Relaxed structures from a DFT study of a free-standing (101) film of 5 cation layers cut from tetragonal (P42/nmc) HfO2; indexed on a 3.6 × 3.6 × 5.2 Å cell, with 4 HF taken up on each face per 45 Å² cell

They can include metastable forms, forms that only their symmetry keeps from distorting, and reference structures, such as a clean host or a free molecule. Many lattices were held, and may come from another functional. Learned potentials proposed many of the starting structures, and made any amorphous part.

A film (8 F, 8 H, 20 Hf and 40 O atoms), relaxed in r2SCAN+rVV10:
76
Lattice="7.1306 0 0 3.5653 6.2695 0 0 0 31.2" pbc="T T F"
H 9.636 4.693 6.989
H 6.41 2.801 7.271
H 3.038 3.261 7.3
H 7.959 2.751 7.425
O 3.226 4.212 7.415
F 5.289 1.508 7.455
O 7.187 3.333 7.553
F 2.184 1.633 7.866
F 7.204 0.199 8.666
F 7.589 5.889 8.666
O 5.1 3.463 9.202
Hf 5.234 1.329 9.428
O 8.903 3.553 9.634
Hf 6.915 4.234 9.691
Hf 3.484 4.615 9.716
Hf 1.669 1.458 9.807
O 6.919 2.155 10.302
O 3.573 1.68 10.43
O 5.366 5.731 10.389
O 9.274 5.968 10.642
O 3.752 4.163 11.675
O 7.14 4.368 11.694
O 1.658 1.587 12.006
O 5.321 1.581 12.409
Hf 5.303 5.562 12.544
Hf 8.869 5.693 12.648
Hf 3.473 2.383 12.655
Hf 7.06 2.516 12.711
O 3.462 0.164 13.24
O 7.154 0.053 13.264
O 8.931 3.756 13.474
O 5.47 3.826 13.573
O 3.558 2.326 14.707
O 7.166 2.275 14.71
O 8.905 5.893 14.974
O 5.323 5.88 15.111
Hf 3.546 0.437 15.6
Hf 7.116 0.442 15.642
Hf 5.365 3.623 15.601
Hf 8.926 3.619 15.558
O 7.153 4.45 16.088
O 3.572 4.437 16.226
O 5.352 1.734 16.494
O 1.744 1.785 16.491
O 3.439 0.234 17.627
O 7.11 0.305 17.727
O 8.888 4.008 17.936
O 5.45 3.896 17.961
Hf 1.851 1.543 18.49
Hf 5.438 1.678 18.545
Hf 3.608 4.637 18.552
Hf 7.173 4.768 18.657
O 3.59 2.479 18.79
O 7.254 2.474 19.194
O 5.336 5.961 19.507
O 8.723 6.168 19.526
O 3.201 4.361 20.558
O 5.338 2.381 20.771
O 7.111 4.599 20.812
O 1.992 1.905 20.899
Hf 7.243 2.602 21.394
Hf 8.993 5.714 21.485
Hf 5.561 6.096 21.509
O 7.139 0.507 21.566
Hf 3.677 2.731 21.773
O 3.811 0.597 21.999
F 8.837 3.861 22.534
F 4.887 4.441 22.534
F 6.728 2.426 23.334
O 1.724 0.727 23.648
F 3.622 2.552 23.746
H 0.952 1.309 23.776
O 9.25 6.118 23.786
H 5.873 0.799 23.901
H 2.502 1.259 23.929
H 9.972 5.636 24.211
